1. Zn₃Al₆SiP₄Se₈ (I4̄2m, No. 121): r²SCAN calculated density 3.86 g/cm³, formation energy with respect to competing phases 13 meV atom⁻¹, atomisation energy per atom 3.75 eV/atom